Computed values

Crystal, Case, Method, Remark, Result
amorphous SiBCN with 8% H (modelled as Si28B24N54C8H10), "reaction Si-N + H2 → Si-H + H-N of one molecule with one Si-N bond, at one 1.75 Å bond picked as typical, with the attacked Si bonded to 4 N, and the leaving N to 1 B and 2 Si at angles of 109° and 129° to the bond, with the molecule beside it, before it reacts", r²SCAN+rVV10, the glass is a bond-switching model, d(Si–N) between the attacked and leaving atoms 1.76 angstrom; distance from the molecule-derived attacking H to the attacked Si site 3.55 angstrom; attacking hydrogen–transferred hydrogen separation 0.75 angstrom; distance between the leaving N and the transferred H 3.67 angstrom
vitreous Si4O5N2, "reaction Si-N + NH3 → Si-NH2 + H-N of one molecule with one Si-N bond, at one 1.71 Å bond picked as typical, with the attacked Si bonded to 4 N, and the leaving N to 3 Si at angles of 113° and 129° to the bond, at the transition state", r²SCAN+rVV10, a learned potential made the glass; other bonds change too; the attacked bond doesn't fully break, d(Si–N) between the attacked and leaving atoms 1.81 angstrom; distance from the molecule-derived N to the attacked Si site 2.42 angstrom; N(molecule)–H(transferred) distance 1.69 angstrom; distance between the leaving N and the transferred H 1.04 angstrom